Simulation summary

| formula | space group | system | method | remark | result |
|---|---|---|---|---|---|
| GeS2 | C2/c | - | DD-RSH-CAM with spin-orbit coupling | - | calculated excess of the smallest direct bandgap over the fundamental bandgap at the DD-RSH-CAM level 0.00 eV |
| trigonal Y$_{16}$Cu$_2$P$_8$S$_7$ | P$\bar{3}$m1 | - | DFT-r2SCAN | - | ΔH$_f$ -1.94 eV per atom |
| monoclinic NaCaTiTaO$_6$ | P2$_1$ | - | r²SCAN with the gap of HSE06, with independent particles | - | thin-film extinction coefficient (k) at λ = 365 nm 0.00; n (film, λ = 365 nm) 2.34 |
| Sc2ZrN3 | Immm | - | r²SCAN+rVV10 | - | ΔH$_f$ -2.22 eV per atom |
| monoclinic Mn$_4$Al$_3$Si$_5$ | P2 | - | DFT-r2SCAN | - | largest atomic magnetic moment 1.75 μB; net magnetization 0.00 T; abs(P(E$_F$)) 0.00 % |
| LiGa6Si | Cmc21 | (021) surface | r²SCAN+rVV10 | may be polar | E$_{surf}$ 1.01 J m⁻² |
| (010) orthorhombic NaLi$_3$CuAgSb$_2$ surface | Pmm2 | - | r²SCAN+rVV10 | - | E$_{surf}$ 0.64 J m⁻² |
| trigonal KGa$_3$SnP$_4$ | P3m1 | - | r²SCAN+rVV10 | - | compression modulus 61 GPa |